{"formula": "monoclinic Ga3O4", "sg": "C2/m", "xc": "DFT-HSE06", "calculated bandgap [eV]": 3.57}